Calculated properties

Q: What does r2SCAN molecular dynamics give for one impact of a neutral 4 eV Xe atom on bare Pt(111) (incident at 45° from the normal, on a line that passes 1.30 Å from Pt at the top and 0.93 Å from Pt at the top, slab at 0 K, depths below the host's highest atom, negative above it) (remark: one trajectory, not a mean)?
A: The kinetic energy of the slab (at 160.2 fs) is 0.50 eV, the kinetic energy of the slab (at 172.2 fs) is 0.78 eV, the kinetic energy of the slab (at 250.2 fs) is 0.65 eV, the kinetic energy of the slab (at 286.2 fs) is 0.47 eV, the kinetic energy of the slab (at 322.2 fs) is 0.66 eV and the kinetic energy of the slab (at 394.2 fs) is 1.08 eV.

Q: What does r2SCAN molecular dynamics give for one impact of a neutral 5 eV H atom on Cl-passivated 2×1 Si(100) surface with each dimer atom capped by a single Cl (incident along the normal, on a line that passes 1.91 Å from Si 1.2 Å below the top and 0.14 Å from Si 2.5 Å below the top, slab at 0 K, depths below the host's highest atom, negative above it) (remark: one trajectory, not a mean)?
A: The kinetic energy of the slab (at 12.4 fs) is 0.00 eV, the kinetic energy of the slab (at 14.3 fs) is 0.00 eV, the kinetic energy of the slab (at 16.7 fs) is 0.20 eV, the kinetic energy of the slab (at 20.1 fs) is 0.72 eV, the kinetic energy of the slab (at 26.5 fs) is 0.53 eV and the kinetic energy of the slab (at 33.4 fs) is 0.29 eV.

Q: What does r2SCAN molecular dynamics give for one impact of a neutral 30 eV Ar atom on graphite(0001) (incident along the normal, aimed at a point 0.1 Å from the middle of the widest gap between the top atoms, on a line that passes 1.32 Å from C at the top and 1.36 Å from C at the top, slab at 0 K, depths below the host's highest atom, negative above it) (remark: one trajectory, not a mean)?
A: The kinetic energy of the slab (at 64.2 fs) is 14.42 eV, the kinetic energy of the slab (at 82.4 fs) is 14.50 eV, the kinetic energy of the slab (at 98 fs) is 8.03 eV, the kinetic energy of the slab (at 138.9 fs) is 13.91 eV and the kinetic energy of the slab (at 180.5 fs) is 8.61 eV.

Q: What does r2SCAN molecular dynamics give for one impact of a neutral 50 eV Ar atom on bare W(110) (incident along the normal, aimed at a point 0.1 Å from the highest W atom, on a line that passes 0.10 Å from W at the top and 1.48 Å from W 2.1 Å below the top, slab at 0 K, depths below the host's highest atom, negative above it) (remark: one trajectory, not a mean)?
A: The kinetic energy of the slab (at 391.3 fs) is 6.08 eV.

Q: What does r2SCAN molecular dynamics give for one impact of a neutral 15 eV Ar atom on fluorinated monoclinic HfO2(-111), with 18.3 F per nm² (incident along the normal, on a line that passes 1.14 Å from F 1.0 Å above the top and 1.30 Å from Hf 0.5 Å below the top, slab at 0 K, depths below the host's highest atom, negative above it) (remark: the total energy wasn't well conserved; one trajectory, not a mean)?
A: The kinetic energy of the slab (at 1.3 fs) is 0.00 eV, the kinetic energy of the slab (at 8.9 fs) is 0.00 eV, the kinetic energy of the slab (at 16.7 fs) is 0.06 eV, the kinetic energy of the slab (at 25.1 fs) is 1.57 eV, the kinetic energy of the slab (at 35.6 fs) is 3.27 eV and the kinetic energy of the slab (at 52.1 fs) is 6.58 eV.

Task: estimate the r2SCAN molecular dynamics result for one impact of a neutral 5 eV H atom on rearranged form of amorphous SiO2 with F (normal impact, in-plane distance from the aim point 0.56 Å for F (depth 1.4 Å) and 0.92 Å for Si (depth 2.3 Å), sample at 0 K, depths referenced to the topmost host atom, negative outward) (remark: one trajectory, not a mean; a learned potential made the glass).
Answer: kinetic energy of the slab (at 86.6 fs) 0.55 eV

Q: What does r2SCAN molecular dynamics give for one impact of a neutral 25 eV Ar atom on clean Si0.5Ge0.5(100)-p(2×2) surface with buckled dimers (target at 0 K, bombarded at normal incidence, line of incidence 0.80 Å from Ge in the surface plane and 1.81 Å from Ge 1.5 Å beneath it, depth zero at the highest host atom, negative on the vacuum side) (remark: one trajectory, not a mean)?
A: The kinetic energy of the slab (at 1.2 fs) is 0.00 eV, the kinetic energy of the slab (at 7.1 fs) is 0.00 eV, the kinetic energy of the slab (at 13.1 fs) is 0.00 eV, the kinetic energy of the slab (at 19.2 fs) is 0.10 eV, the kinetic energy of the slab (at 26.2 fs) is 2.47 eV and the kinetic energy of the slab (at 28 fs) is 4.51 eV.

Task: estimate the r2SCAN molecular dynamics result for one impact of a neutral 5 eV H atom on clean (111) surface of copper (θi = 0° from the normal, aim point 0.1 Å off the topmost Cu, impact parameter b = 0.10 Å (top Cu) and 1.36 Å (Cu, 2.1 Å deep), T_slab = 0 K, depth = 0 at the topmost host atom, positive downward) (remark: the total energy wasn't well conserved; one trajectory, not a mean; leaves out the loss to the electrons, which may be larger).
Answer: kinetic energy of the slab (at 0.3 fs) 0.00 eV, kinetic energy of the slab (at 2.2 fs) 0.00 eV, kinetic energy of the slab (at 4 fs) 0.00 eV, kinetic energy of the slab (at 6.2 fs) 0.05 eV, kinetic energy of the slab (at 6.5 fs) 0.11 eV and kinetic energy of the slab (at 8.5 fs) 0.35 eV